Calculated properties

At the r²SCAN level, NbVCo intermetallic in Imma, No. 74 shows a largest atomic moment of 0.79 μB, a magnetisation of 0.00 T, a size of the spin polarisation at Fermi level of 0.00 % and a lead of parallel spins over the best other order of -6 meV per magnetic atom.
At the r²SCAN level, W4CrFePtCu in P-1 shows a largest atomic moment of 3.21 μB, a size of the spin polarisation at Fermi level of 10 % and a lead of parallel spins over the best other order of -111 meV per magnetic atom.